First-principles data

Task: estimate the PBE0-D3(BJ) on r²SCAN+rVV10 geometries result for one CO2 molecule in amorphous SiO2 of ordinary density, built by bond switching (at one cell's bottleneck, in a ring of 8 Si and 8 O atoms, centred 2.11 Å from the nearest atom of the undisturbed glass, closest contact C to O 2.44 Å) (remark: not checked against measurements; the glass is a bond-switching model).
Answer: permeation barrier (highest point on the lowest-barrier path through the glass, relative to the free gas) 0.88 eV and diffusion energy barrier ΔE_diff (top of the easiest pathway through the glass, with the lowest-energy site as zero) 1.29 eV